Computed values

tetragonal LaAu2GaSn (100) (P4/nmm), 4.5 Å thick layer by HISS+SOC → DOS near E_F (about ±0.2 eV) 0.454 states/eV per atom